Computed values

Calculations on the band of the umbrella of CH3 bonded to Si (3 modes per cell) at the reacting site after the step SiMe3(NMe2) → SiMe3* + NMe2* on p(2×2) asymmetric-dimer phase of bare Si(100) (1.2 nm² supercell) with r2SCAN+rVV10 (remark: the product may have lower forms) yield a harmonic vibrational frequency of the band's lowest mode of 1243 cm⁻¹, a highest harmonic normal-mode frequency within the band of 1264 cm⁻¹, a harmonic frequency (E ⊥ surface) of 1252 cm⁻¹ and a harmonic wavenumber for an electric field parallel to the surface of 1246 cm⁻¹.
With r2SCAN+rVV10, we obtain for the band of the bend of CH bonded to two C and Ru (mixed with the C-C stretch of CH bonded to two C and Ru; the 3rd highest in wavenumber of 5 such; 2 modes per cell) at the reacting site after the step O-H* + Ru(EtCp)(dmpd) → O-Ru(EtCp)* + Hdmpd (dmpd = 2,4-dimethylpentadienyl) on hydroxylated α-cristobalite SiO₂(101) (single silanols, 4.9 OH/nm²) (1.6 nm² supercell) (remark: such values missed their lab check in r2SCAN+rVV10; the product may have lower forms) a harmonic vibrational frequency of the band's lowest mode of 1208 cm⁻¹ and a highest harmonic normal-mode frequency within the band of 1238 cm⁻¹.
With r2SCAN+rVV10, we obtain for the band of the N-C stretch of CH3 bonded to N (mixed with the C-C stretch of CH3 bonded to C; skeletal bend at Hf bonded to Ge and three N; the lower in wavenumber of 2 such; 3 modes per cell) at the reacting site after the step Ge-H* + Hf(NEtMe)4 → Ge-Hf(NEtMe)3* + HNEtMe on (2×1)-reconstructed Ge(100) surface with each dimer atom capped by a single H (1.3 nm² supercell) (remark: the product may have lower forms) a harmonic vibrational frequency of the band's lowest mode of 992 cm⁻¹, a highest harmonic normal-mode frequency within the band of 1031 cm⁻¹, a harmonic frequency (E ⊥ surface) of 995 cm⁻¹ and a harmonic wavenumber for an electric field parallel to the surface of 1019 cm⁻¹.
With r2SCAN+rVV10, we obtain for the band of the torsion of CH3 bonded to N (mixed with the torsion of CH3 bonded to C; 2 modes per cell) at the reacting site after the step N-H* + Hf(NEtMe)4 → N-Hf(NEtMe)3* + HNEtMe on β-Si3N4(0001) with 6.0 NH2 and 6.0 NH per nm² (1.5 nm² cell) (remark: such values missed their lab check in r2SCAN+rVV10; the product may have lower forms; less sure, as it couples to atoms that were held) a harmonic vibrational frequency of the band's lowest mode of 314 cm⁻¹, a highest harmonic normal-mode frequency within the band of 326 cm⁻¹, a harmonic frequency (E ⊥ surface) of 325 cm⁻¹ and a harmonic wavenumber for an electric field parallel to the surface of 320 cm⁻¹.
Calculations on the band of the Al-O stretch of OH bonded to two Al (mixed with the motion of the slab's own bonds; 2 modes per cell) at the reacting site after the step O-H* + O-HfCl3* → (O)2HfCl2* + HCl (earlier: HfCl4 binds at O-H and loses Cl as HCl) on hydroxylated α-Al₂O₃(0001) surface with 15.3 bridging OH groups per nm² (1.4 nm² supercell) with r2SCAN+rVV10 (remark: such values missed their lab check in r2SCAN+rVV10; the product may have lower forms; less sure, as it couples to atoms that were held) yield a harmonic vibrational frequency of the band's lowest mode of 668 cm⁻¹, a highest harmonic normal-mode frequency within the band of 678 cm⁻¹, a harmonic frequency (E ⊥ surface) of 678 cm⁻¹ and a harmonic wavenumber for an electric field parallel to the surface of 669 cm⁻¹.